First-principles data

Crystal & Case & Theory & Remark & log10(equilibrium coverage) of the molecularly adsorbed species at 250 °C, as a fraction of sites and with reactions neglected \\
\hline
m-HfO$_{2}$($\bar{1}$11) with surface hydroxyls present as bridging OH (2.3 nm⁻²) and terminal OH (2.3 nm⁻²) & HfCl4 adsorbed on a full inhibitor layer of butanethiol (bound by BuSH + OH* → C4H9S* + H2O; 3.8 per nm²), less one molecule per cell,, 1.31 nm² supercell, gas pressure 10 Pa & transition-state theory on ωB97M-V//r2SCAN+rVV10 & not checked against measurements; with estimated vibrations & 0.0 \\